Q: What does DFT (r2SCAN) give for interstitial Li in HfO2 (Pca21) (in the lowest form on its migration path) (remark: not checked against measurements)?
A: The relaxation volume in charge state +1 with the Fermi level at the valence band maximum is 4.7 Å³ and the relaxation volume for q = +1, E_F at the CBM is 6.5 Å³.

Q: What does DFT (PBEsol) give for TiO2 (rutile) ((100) epi layer, imposed strain = 25% of the fully clamped value on IrO2, sp. gr. P42nm) (remark: not checked against measurements)?
A: The elastic strain energy relative to the stress-free state is 11.2 meV per formula unit, the mean of the two in-plane principal stresses (tension taken as positive) is 2.7 GPa, the in-plane strain imposed via the basal lattice parameter (positive = tensile) is -0.66 % and the in-plane epitaxial strain applied through c (positive for tension) is 1.83 %.

Q: What does rev-vdW-DF2 give for CHCHNH2(a) → CHCHNH(a) + H(a) on the Si-terminated (111) face of NiSi2 (remark: this method missed its lab check)?
A: The forward activation barrier from the adsorbed reactant is 0.75 eV.

Task: estimate the r2SCAN+rVV10 result for free-standing InSe monolayer with C at the Se site (remark: such values missed their lab check).
Answer: transition level ε(0/+) measured from the VBM 0.01 eV, donor ionization energy (0/+) 2.06 eV, position of the +1/0 defect transition level relative to E_vac -6.26 eV, acceptor ionization energy (-/0) 1.36 eV, transition level ε(-/0) measured down from the CBM 0.71 eV and position of the 0/-1 defect transition level relative to E_vac -4.91 eV

Task: estimate the HSE06 (relaxed in HSE06) result for a single N-for-O substitution in a low-density model of amorphous InGaZnO4 at 5.53 g/cm³ (oxygen site, nearest neighbors in the defect-free cell: Ga 1.83 Å, Zn 1.98 Å, In 2.16 Å, Zn 2.49 Å) (remark: a learned potential made the glass; not checked against measurements, and a related check on crystals missed; one site in one model).
Answer: reaction energy ΔE for V_O (charge 0) + ½N2 → filled site (charge -1) with E_F at the conduction band minimum (negative if favourable) -0.05 eV and reaction energy ΔE for V_O (charge +2) + ½N2 → filled site (charge -1) with E_F at the conduction band minimum (negative if favourable) -1.08 eV

Q: What does PBE0-D3(BJ) on r2SCAN+rVV10 geometries give for one Ne atom in densified glassy SiO2 (at one cell's lowest site, centred 3.02 Å from the nearest atom of the undisturbed glass, closest contacts Ne to O 3.03 Å and Ne to O 3.05 Å) (remark: not checked against measurements; the glass is a bond-switching model)?
A: The gas insertion energy E_ins (w.r.t. the free gas, negative for binding) is -0.10 eV.

Task: estimate the r2SCAN ΔSCF result for a Ga atom (with a share of the trapped electrons; neighbours O at 1.89, 1.90 and 1.93 Å; nearest metal In at 2.60 Å; 2.55 Å from the defect) at interstitial H (charge -1; as a hydroxyl; nearest metals Ga at 2.5 Å, In at 2.5 Å, Ga at 2.6 Å, Ga at 3.0 Å and Ga at 3.0 Å) in amorphous In-Ga-Zn-O (In:Ga:Zn = 2:3:1) (remark: not checked against measurements; a learned potential made the glass; it may ionize in a larger cell; metals trap two of the electrons, and in HSE06 such forms are almost never as stable as charge +1; without the cell's charged background, about 0.2 eV higher per unit of positive charge).
Answer: ΔBE(Ga 2p) relative to the Ga mean in the defect-free film -0.74 eV

Task: estimate the transition-state theory on r2SCAN+rVV10 (no better than guessing on published processes) result for the initial uptake of tricarbonyl(trimethylenemethane)ruthenium after the inhibitor aniline (100 Pa; a layer with a one-molecule gap in each cell wherever it stays) on bare Ru(0001) versus α-cristobalite SiO2(101) with 4.9 Cl per nm² (10 Pa precursor partial pressure) (remark: this method missed its lab check on sticking probabilities; first steps on ideal surfaces, not a film's selectivity; this approach missed its lab check on selectivity; uptake on Ru(0001) may be too high).
Answer: log10 of the uptake rate on Ru(0001) over that on chlorinated cristobalite (150 °C) 20.6, log10 of the uptake rate on Ru(0001) over that on chlorinated cristobalite (250 °C) 17.2 and log10 of the uptake rate on Ru(0001) over that on chlorinated cristobalite (350 °C) 14.9

Q: What does DFT (r2SCAN) give for a freestanding [111]-oriented nanowire, 1.47 nm in diameter, of Au (Fm-3m, no. 225) (69 atoms in one repeat length) (remark: not checked against measurements)?
A: The E − E_bulk per atom at 0 K is 0.325 eV/atom and the excess energy normalized by the nominal surface area at 0 K is 1.09 J/m2.

Q: What does r2SCAN+rVV10 give for an inhibitor layer of butylsilane (bound by SiH3(nBu) → SiC4H11* + ½ H2) on bare Cu(111) (1.48 nm² cell, 0.7 molecules per nm²)?
A: The fractional coverage based on van der Waals radii is 0.25, the D_max of the openings in the layer is 8.1 Å and the mean height of the topmost atoms of the molecules above the surface is 4.5 Å.

Task: estimate the LC-ωPBE-D3(BJ)/SMD//B3LYP-D4 result for the Si–Si bond-breaking reaction between OH⁻ and SiH2(OH)-Si(SiH3)(GeH3)2, a cluster model for SiGe, in water (direct mechanism with no adduct intermediate, 3 additional explicit waters, etchant concentration 1 mol/L) (remark: this method missed its lab check; the change with temperature is unreliable).
Answer: log₁₀(k_TST/s⁻¹) per bond (80 °C, [etchant] = 1 M) 1.2

Task: estimate the r2SCAN+rVV10 result for the band of the O-Si stretch of SiH2 bonded to Cl and O (one mode per cell) at the reacting site after the step O-H* + SiH2Cl2 → O-SiH2Cl* + HCl on α-Al2O3(0001) (hydroxylated, bridging OH: 15.3 nm⁻²) (lateral cell size 1.4 nm²) (remark: the product may have lower forms).
Answer: mean length of the bonds involved in the stretch 1.612 Å, Cartesian IFC between the bonded atoms in the bond direction 29.3 eV/Å² and assigned motion's contribution to the vibrational band 76 %

Q: What does r2SCAN-D4//ωB97X-D3(BJ) give for gaseous GeH2F2 (name: difluorogermane) (remark: not checked against measurements)?
A: The adiabatic ionisation potential (AIP) is 11.91 eV, the AEA is 0.27 eV and the anion vertical electron detachment energy (VEDE) is 2.51 eV.

Task: estimate the DFT (LDA) result for wurtzite Al0.75Sc0.25N with C on 2.08% of the anion sites and O on 2.08% of the anion sites (stress-free, one quasi-random Al36Sc12CN46O cell, single domain) (remark: the same calculation in r2SCAN+rVV10 missed its lab check).
Answer: 33 component of the piezoelectric strain tensor d 21.1 pm/V, 31 component of the piezoelectric strain tensor d -7.5 pm/V, 15 component of the piezoelectric strain tensor d -2.7 pm/V and film piezoelectric modulus d33,f under substrate clamping, along c 12.00 pm/V

Q: What does scalar-relativistic r2SCAN give for the bromine–mercury neutral-atom pair in isolation (most stable electronic state found)?
A: The highest occupied molecular orbital (HOMO) energy at r = 0.8 Å is -2.30 eV, the highest occupied molecular orbital (HOMO) energy at r = 0.9 Å is -2.49 eV, the highest occupied molecular orbital (HOMO) energy at r = 1 Å is -2.78 eV, the highest occupied molecular orbital (HOMO) energy at r = 1.1 Å is -3.11 eV, the highest occupied molecular orbital (HOMO) energy at r = 1.2 Å is -3.43 eV and the highest occupied molecular orbital (HOMO) energy at r = 1.3 Å is -3.71 eV.

Task: estimate the r2SCAN with HSE06 band edges result for a beryllium dopant on a zirconium site in monoclinic ZrO2 (P21/c, no. 14) (growth conditions chosen to minimise the dopant's formation energy, chemical potentials of -4.85 eV (Be) and -9.04 eV (Zr) referenced to the elements) (remark: not checked against measurements).
Answer: E_form at the VBM (q = +2) 2.36 eV, E_form at the VBM (q = +1) 3.17 eV, E_form at the VBM (q = -2) 6.98 eV and formation energy with the Fermi level at midgap 1.77 eV

Task: estimate the HISS result for an interstitial C atom close to the interface between SiO2 and 4H-SiC(1-100) (0.9 Å into the 4H-SiC from interface 1, bonded to 3 C at charge +2, bonded to 3 C + 1 Si at charge -4) (remark: one site in one model; includes a wider rearrangement of the stack; the defect moves or rebonds away from this site; not converged with the cell's size; an unsure charge correction; the same calculation in HSE06 missed its lab check).
Answer: trap energy E_T − E_V for the 0/-2 transition, with E_V of 4H-SiC 2.59 eV, trap energy E_T − E_V for the -2/-3 transition, with E_V of 4H-SiC 3.05 eV and trap energy E_T − E_V for the -3/-4 transition, with E_V of 4H-SiC 3.59 eV

Task: estimate the r2SCAN ΔSCF result for a Ta atom (bonded to 1 O at 2.02 Å and 5 N at 2.14 to 2.34 Å; bonded to the added O; 4.3 Å into the electrode from the electrode's outer plane) at interstitial O (3.3 Å into the electrode from the electrode's outer plane) in a stack of TaN(001)/a-Al2O3/TaN(001) (+4.8 O/nm²) (remark: atoms' shifts narrowly missed their lab check; one small model of the interface; the stack has a lower, rebuilt form; includes a wider rearrangement of the stack).
Answer: Ta 4f core-level shift relative to the same atom in the defect-free structure 0.08 eV

Q: What does scalar-relativistic Hartree-Fock give for the zirconium–osmium neutral-atom pair in isolation (lowest electronic state found, relative to the separated-atom limit) (remark: not checked against measurements; lacks spin-orbit coupling, which matters here)?
A: The V(r = 1.8 Å) is 2.967 eV and the V(r = 2 Å) is 0.832 eV.

Q: What does HSE06 on r2SCAN geometries give for an O atom (neighbours Zn at 2.06 Å (which has 5 O), In at 2.12 Å (4 O), In at 2.19 Å (5 O), In at 2.26 Å (6 O); 2.67 Å from the defect) at an O vacancy (charge +1; the missing O was bonded to 3 In; nearest metals In at 2.1 Å, In at 2.2 Å, In at 2.3 Å, Ga at 3.0 Å and Ga at 3.4 Å) in amorphous In-Ga-Zn-O (In:Ga:Zn = 3:2:1) (remark: a learned potential made the glass; it may ionize in a larger cell; this form is never the stable one in HSE06)?
A: The s-projected atomic spin population (PAW sphere) is 0.006 electrons and the l = 1 projected spin population in the atom's PAW augmentation sphere is 0.058 electrons.

Task: estimate the PBE0-D3(BJ)//ωB97X-D3(BJ) result for the gas-phase reaction e + ReF3 → ReF2 + F⁺ + 2e (remark: not checked against measurements).
Answer: thermochemical threshold E_th(0 K) 21.96 eV

Task: estimate the r2SCAN+rVV10 result for polar orthorhombic HfO2 (space group 29) with cation-site Ni at 6.25% and compensating O vacancies on 3.12% of the O sublattice (at zero stress, one Hf30Ni2O62 SQS realization, spatially uniform switching, roles of polar and spacer layers exchanged) (remark: not checked against measurements; another path to the same state is lower).
Answer: energy barrier for polarization reversal 115.1 meV per formula unit

Q: What does rev-vdW-DF2 give for SiH3SiH2 adsorbed on Ru(0001) precovered with 11.8 Si per nm² (1.02 nm² cell) (remark: this method missed its lab check on clean surfaces; the surface itself rearranges; the layer rearranges into a lower form than its reference)?
A: The formation energy with SiH4(g) and H2(g) as reference states is -1.09 eV.

Task: estimate the DD-RSH-CAM result for a ruthenium interstitial defect in hexagonal GeO2 (remark: a lower state may be missing; less sure for a partly filled d or f shell; the carriers may be the host's own; a charge may not be stable; the host's gap may be too wide; this method missed its lab check).
Answer: transition level ε(3+/4+) measured from the VBM 1.60 eV and transition level ε(3+/4+) measured down from the CBM 7.06 eV

Task: estimate the transition-state theory on r2SCAN+rVV10 result for the reaction O-H* + Ru(acac)2(CO)2 → O-Ru(acac)(CO)2* + Hacac (Ru(acac)2(CO)2 = bis(acetylacetonato)dicarbonylruthenium) on Cu2O(100) with 5.6 bridging OH per nm² (a model of copper's native oxide) (1.43 nm² cell, gas at 10 Pa) (remark: not checked against measurements).
Answer: −k_B d ln k_des/d(1/T) of the gaseous product at 250 °C 1.28 eV, lg(A/s⁻¹), desorption of the gaseous product, T = 250 °C 18.6 and log10[k_des(product) (s⁻¹)] at 250 °C 6.3

Task: estimate the LAK on r2SCAN geometries result for an O atom (neighbours Ga at 1.84 Å (which has 3 O), Ga at 1.86 Å (4 O), Zn at 1.97 Å (4 O); 2.79 Å from the defect) at an O vacancy (charge +1; the missing O was bonded to 2 Ga and 1 Zn; nearest metals Ga at 1.6 Å, Zn at 2.0 Å, Ga at 2.5 Å, Zn at 2.9 Å and Ga at 3.1 Å) in amorphous oxide of Ga and Zn in the atomic ratio 2:1 (remark: not checked against measurements; a learned potential made the glass; this form is never the stable one in HSE06).
Answer: oxygen-17 isotropic hyperfine coupling (HFC) -61.6 MHz, smallest-magnitude principal component of the oxygen-17 hyperfine interaction -52.8 MHz, oxygen-17 principal hyperfine parameter A of intermediate magnitude -53.1 MHz and largest-magnitude ¹⁷O A-tensor principal component -79.0 MHz

Task: estimate the rev-vdW-DF2//r2SCAN+rVV10 result for the etch step (*Ge)GeBr3 → *GeBr + GeBr2(g) (GeBr2 leaving; once the site has reacted with 2 Br2) on Br-terminated Ge(100)-(2×1) (one Br per dimer atom) (periodic slab with a lateral area of 1.28 nm²) (remark: r2SCAN+rVV10 missed its lab check on barriers; includes the strain of a crowded layer; other bonds change too).
Answer: overall activation energy (maximum energy rise from any state to any later state, desorption included) 0.40 eV

Task: estimate the r2SCAN-D4//ωB97X-D3(BJ) result for the gas-phase dissociation In(OiPr)2 → In(OiPr) + OiPr (remark: not checked against measurements).
Answer: BDE at 0 K 1.35 eV

Task: estimate the scalar-relativistic r2SCAN result for the nickel–thallium neutral-atom pair in isolation (lowest-lying state found, unrestricted orbitals).
Answer: net number of unpaired spins at a separation of 0.35 Å 3, net number of unpaired spins at a separation of 0.4 Å 3, net number of unpaired spins at a separation of 0.45 Å 1, net number of unpaired spins at a separation of 0.5 Å 1, net number of unpaired spins at a separation of 0.6 Å 1 and net number of unpaired spins at a separation of 0.7 Å 1

Task: estimate the RPBE-D3//r2SCAN+rVV10 result for AlMe3 adsorbed on Si(111), with one Cl on each top Si atom (coverage 0.87 per nm², reacted: split into AlC2H6Cl (with Cl from the surface, unbound) and CH3 (on Si), 1 Al-C bond opened) (remark: not checked against measurements; counts from the monomer, though the vapour can be largely dimers; other products may be lower).
Answer: reaction energy for chemisorption from the gas, with reaction at the surface (negative = exothermic) -1.37 eV

Task: estimate the RPBE ΔSCF on r2SCAN+rVV10 geometries result for a Mo atom (in ClMo; bonded to Cl, and to 4 W of the surface) of the adsorbed product of the step MoCl3* → MoCl2* + Cl* (earlier: MoCl5 dissociates at its bond to Cl, then the fragment gives Cl to the face) on clean W(110) surface (adsorbate coverage of 0.88 per nm²) (remark: not checked against measurements; one Cl had left the Mo atom beforehand, which the equation doesn't show; the product may have lower forms; less sure for a transition metal in a compound).
Answer: Mo 3d5/2 core-level shift vs. Mo bonded to 6 C in gaseous molybdenum hexacarbonyl (adsorbate-free surface work function added) -2.85 eV

Q: What does DFT (r2SCAN) give for interstitial C at the Al3Sc(111)/O-terminated α-quartz SiO2(0001) interface (Γ = 1/0.87 atoms/nm², 3:4 interface supercell, twisted by 30°, SiO2 lattice strained 1.7% and 1.7%) (remark: not checked against measurements; an idealized interface, with no sites tried inside the SiO2; the partner has distorted; a lower structure may exist; the fracture surfaces are metastable; the conductor would break within itself first; the bare oxygen-rich face may have a lower form)?
A: The free surface segregation energy, bulk Al3Sc interstitial site → Al3Sc fracture surface (negative when surface-bound) is -1.30 eV.